| compound | symmetry | case | functional | remark | WF [eV] |
|---|---|---|---|---|---|
| Ta₂WCu | - | film with its surfaces parallel to the (110) planes, slab thickness of about 9 Å | rev-vdW-DF2 | - | 5.00 |
| YRe4Si2 | P42/mnm | (001) surface, 4.1 Å film | DFT-r2SCAN | - | 4.38 |
| (001) Hf₂NbC₃ surface | I4/mmm, #139 | 6.8 Å thick | DFT-r2SCAN | - | 3.45 |
| (010) LaZn₂GaGe surface | Imm2, #44 | 6.4 Å thick | DFT-PBEsol | - | 4.05 |
| La₃Y₂Au₃ | - | film with its surfaces parallel to the (001) planes, thickness: approx. 11 Å, indexing: ordered cell, substitution: Gd for outermost Y | DFT-PBEsol | - | 2.78 |
| (110) arsenopyrite-type FeAsSe surface | - | 11.8 Å thick | r2SCAN+rVV10 | doubtful | 4.99 |
| (100) MgNi₂P₂ surface | I4/mmm, #139 | 5.7 Å thick | DFT-HSE06 | - | 4.46 |
| (100) Sc₃SnO surface | P4/mbm, #127 | 12.3 Å thick | optB86b-vdW | - | 2.92 |
| (11-20) Sr₂NiCuP₂ surface | P-6m2, #187 | 7.9 Å thick | DFT-PBEsol | - | 3.35 |
| Mo3VSe7Te | Cm | sheet, 1 layer | HSE06+D3(BJ) | doubtful | 5.69 |
| (11-20) Fe₂Co surface | P-6m2, #187 | 4.9 Å thick | DFT-PBEsol | doubtful | 4.31 |
| (100) NbW₂Mo₃ surface | Cmmm, #65 | 9.0 Å thick | r2SCAN+SOC | - | 4.65 |
| YPd₂Sb | - | film with its surfaces parallel to the (11-20) planes, film thickness ~11 Å, plane indexed on the ordered lattice | DFT-HSE06 | doubtful: this k-mesh is coarse for a metal | 3.98 |
| (11-20) Co₃PdNi₂ surface | P3m1, #156 | 6.3 Å thick | DFT-PBEsol | - | 4.61 |
| CuAlTe2 | - | neutral Cu vacancy in a sheet, 36-atom cell | DFT-r2SCAN | doubtful | 4.88 |
| (10-10) La₃MnGa₃Ge₂ surface | P-62m, #189 | 18.7 Å thick | TASK | not the ground state; doubtful | 2.02 |
| RhCo3 | Pm-3m | (311) surface, 6.5 Å film | DFT-HSE06 | - | 4.39 |
| Fe₂Pd₈Ag | - | film with its surfaces parallel to the (100) planes, thickness: approx. 13 Å, indexing: ordered cell, substitution: Ru for outermost Fe | OFR2 | doubtful | 4.66 |
| (10-11) Y₃Co₂ surface | P-3m1, #164 | 9.8 Å thick | DFT (LDA) | - | 3.18 |
| MnNi4Ge | C2/m | (100) surface, 15.0 Å film | r2SCAN+rVV10 | - | 4.40 |
| ditungsten carbide | - | film with its surfaces parallel to the (11-20) planes, thickness ≈ 10 Å, V substituted for the outermost W | DFT-HSE06 | doubtful | 3.26 |
| (110) Sc₂PdCuAl₄ surface | Amm2, #38 | 8.8 Å thick | DFT-HSE06 | - | 4.32 |
| (100) CoAlGe surface | P4/nmm, #129 | 7.8 Å thick | optB86b-vdW | doubtful: the differences between the cells may be largely numerical noise or rounding | 4.87 |
| (10-10) Mg₃RuRh₂Sn₃ surface | P-62m, #189 | 13.0 Å thick | DFT-HSE06 | - | 4.27 |
| (110) Ir₄Ni₅ surface | I4/mmm, #139 | 22.0 Å thick | DFT-PBEsol | - | 5.32 |
| (110) YbPdBi surface | F-43m, #216 | 9.4 Å thick | v2-sregTM | - | 3.84 |
| Nb4VC5 | - | (110) film, about 9 Å thick ({321} on the underlying cubic axes), with Ta for the outermost Nb | DFT-HSE06 | - | 3.64 |
| Hf3Nb2C3N2 | - | (110) film, about 9 Å thick (on the ordered crystal's own axes), with Ge for the outermost C | DFT-r2SCAN | - | 4.53 |
| MgTiAu₄ | - | film with its surfaces parallel to the (010) planes, ~9 Å thick ({001} of the parent tetragonal lattice), outermost Au replaced by Ag | WC | - | 4.24 |
| (0001) TaRh₃ surface | R-3m, #166 | 4.4 Å thick | DFT-HSE06 | - | 4.81 |
| (11-20) Y₂Ni₂Te surface | P-6m2, #187 | 4.0 Å thick | DFT (LDA) | - | 4.06 |
| V5Sb4 | I4/m | (110) surface, 13.8 Å film | DFT-HSE06 | - | 4.44 |